| Crystal | Symmetry | Method | Result |
|---|---|---|---|
| NaErP4O12 | P21/c | DFT (r2SCAN) | ΔE_f -2.66 eV atom⁻¹ |
| C₁₄H₁₈Br₂N₂O₂ | P2₁/c, no. 14 | r2SCAN+rVV10 | electron effective mass along a 0.60 m₀; effective electron mass in the b direction 33 m₀ |
| K(F₂)₂(HF₂) | C2/m, no. 12 | r2SCAN+SOC | r2SCAN gap with SOC 3.17 eV |
| tetragonal Nb₅Ge₃ | - | DFT (r2SCAN) | ε_2 at 0.5 eV excluding the intraband (Drude) term 74; ε_2 at 0.75 eV excluding the intraband (Drude) term 50; ε_2 at 1 eV excluding the intraband (Drude) term 40; ε_2 at 1.25 eV excluding the intraband (Drude) term 31; ε_2 at 1.5 eV excluding the intraband (Drude) term 29; ε_2 at 2 eV excluding the intraband (Drude) term 24 |
| Nb₂Rh₂In | P4/mbm, no. 127 | DFT (r2SCAN) | ΔE_f -0.40 eV atom⁻¹ |
| MoCo₂Rh | Ama2, no. 40 | DFT (r2SCAN) | magnetic moment 0.00 μ_B/atom |
| NbMnFeSn | F-43m, no. 216 | DFT (r2SCAN) | wavelength at the reflectance minimum 520 nm; reflectance at the local minimum of the reflection spectrum 46 % |
| CoPd₄Au | Pmmm, no. 47 | DFT (r2SCAN) | Fermi-level density of states 0.67 per eV per atom |
| K₂MgSnSe₄ | I-42m, no. 121 | r2SCAN+rVV10 | 11 component of the elastic stiffness tensor in Voigt notation 47.0 GPa; 12 component of the elastic stiffness tensor in Voigt notation 13.0 GPa; 13 component of the elastic stiffness tensor in Voigt notation 10.9 GPa; 33 component of the elastic stiffness tensor in Voigt notation 79.5 GPa; 44 component of the elastic stiffness tensor in Voigt notation 13.9 GPa; 66 component of the elastic stiffness tensor in Voigt notation 13.1 GPa |
| Ti₁₀BSb₆ | P-31m, no. 162 | DFT (r2SCAN) | per-atom electron population of the occupied Ti(3d) states 3.1; occupied Ti 3d band center relative to the Fermi level -1.75 eV; per-atom electron population of the occupied B(2p) states 2.7; occupied B 2p band center relative to the Fermi level -2.43 eV; per-atom electron population of the occupied Sb(5s) states 1.5; occupied Sb 5s band center relative to the Fermi level -10.63 eV |
| HfNi₂As | P6₃/mmc, no. 194 | DFT (r2SCAN) | bulk modulus B_0 181 GPa |
| Sc4NCl6 | Pbam | DFT (r2SCAN) | mean Bader charge on scandium atoms 1.69 e; mean Bader charge on nitrogen atoms -2.15 e; mean Bader charge on chlorine atoms -0.77 e |